Computed values

r²SCAN run on VMo2Rh9 (No. 123) finished: CIE 1976 lightness = 89, colour parameter a* = -2, CIELAB b* = 1, C*_ab = 2
r²SCAN run on YNi2Zn9 (No. 141) finished: CIE 1976 lightness = 80, colour parameter a* = 3, CIELAB b* = -2, C*_ab = 4